Computed values

Vanadium diffusing by the vacancy mechanism in ruthenium monosilicide [No. 221] (on Si's site, paired with a vacancy of Si) was studied in PBEsol on r2SCAN geometries (remark: the same calculation in r2SCAN missed its lab check; the lone guest isn't fully relaxed; a moment differs between the k-meshes), where its Q at fixed vacancy concentration equals 3.77 eV.
Mn migration by the vacancy mechanism in NbN [P-6m2] (on Nb's site, paired with a vacancy of Nb) was studied in PBEsol on r2SCAN geometries (remark: the same calculation in r2SCAN missed its lab check), where its Q at fixed vacancy concentration equals 2.60 eV.
Sn diffusing by the vacancy mechanism in ditungsten carbide [No. 162] (on W's site, paired with a vacancy of W) was studied in RPBE on r2SCAN geometries (remark: the same calculation in r2SCAN missed its lab check), where its Q at fixed vacancy concentration equals 2.29 eV.
Zr diffusing by the vacancy mechanism in ruthenium aluminide [No. 221] (starting from Zr on Ru's site and a vacancy of Ru, whose lowest pair has Zr moved to Al's site) was studied in r²SCAN (remark: this method missed its lab check; an upper bound), where its Q at fixed vacancy concentration equals 2.11 eV.
Ru migration by the vacancy mechanism in RhAl [Pm-3m] (starting from Ru on Al's site and a vacancy of Al, whose lowest pair has Ru moved to Rh's site) was studied in optB86b-vdW on r2SCAN geometries (remark: the same calculation in r2SCAN missed its lab check; an upper bound), where its Q at fixed vacancy concentration equals 1.92 eV.
Na migration by the vacancy mechanism in IrAl [Pm-3m] (on Al's site, paired with a vacancy of Al) was studied in optB86b-vdW on r2SCAN geometries (remark: the same calculation in r2SCAN missed its lab check; may not be converged with the cell's size; an upper bound), where its Q at fixed vacancy concentration equals 2.56 eV.
Na diffusing by the vacancy mechanism in divanadium nitride [No. 162] (on V's site, paired with a vacancy of V) was studied in PBEsol on r2SCAN geometries (remark: the same calculation in r2SCAN missed its lab check), where its Q at fixed vacancy concentration equals 2.42 eV.
Sc diffusing by the vacancy mechanism in dititanium nitride [No. 136] (on Ti's site, paired with a vacancy of Ti) was studied in r²SCAN (remark: this method missed its lab check), where its Q at fixed vacancy concentration equals 2.33 eV.
Pd diffusing by the vacancy mechanism in niobium disilicide [No. 180] (on Si's site, paired with a vacancy of Si) was studied in RPBE on r2SCAN geometries (remark: the same calculation in r2SCAN missed its lab check), where its Q at fixed vacancy concentration equals 0.59 eV.
Re diffusing by the vacancy mechanism in vanadium nitride [No. 187] (on V's site, paired with a vacancy of V) was studied in PBEsol on r2SCAN geometries (remark: the same calculation in r2SCAN missed its lab check), where its Q at fixed vacancy concentration equals 2.54 eV.
Au diffusing by the vacancy mechanism in niobium diboride [No. 191] (on Nb's site, paired with a vacancy of Nb) was studied in RPBE on r2SCAN geometries (remark: the same calculation in r2SCAN missed its lab check), where its Q at fixed vacancy concentration equals 4.63 eV.
Zn diffusing by the vacancy mechanism in zirconium carbide [No. 225] (on Zr's site, paired with a vacancy of Zr) was studied in r²SCAN (remark: this method missed its lab check; a lower path may be missing), where its Q at fixed vacancy concentration equals 1.36 eV.
Sc migration by the vacancy mechanism in Pd2Si [P-62m] (on Pd's site, paired with a vacancy of Pd) was studied in optB86b-vdW on r2SCAN geometries (remark: the same calculation in r2SCAN missed its lab check), where its Q at fixed vacancy concentration equals 1.13 eV.
Ti diffusing by the vacancy mechanism in Ni2Al3 [No. 164] (on Ni's site, paired with a vacancy of Ni) was studied in r²SCAN (remark: this method missed its lab check; an upper bound), where its Q at fixed vacancy concentration equals 1.12 eV.
Within optB86b-vdW on r2SCAN geometries, K diffusing by the vacancy mechanism in titanium diboride [No. 191] (on Ti's site, paired with a vacancy of Ti) (remark: the same calculation in r2SCAN missed its lab check; may not be converged with the cell's size) is found to have a Q at fixed vacancy concentration of 5.27 eV.
Ge diffusing by the vacancy mechanism in platinum dialuminide [No. 225] (on Al's site, paired with a vacancy of Al) was studied in PBEsol on r2SCAN geometries (remark: the same calculation in r2SCAN missed its lab check), where its Q at fixed vacancy concentration equals 1.04 eV.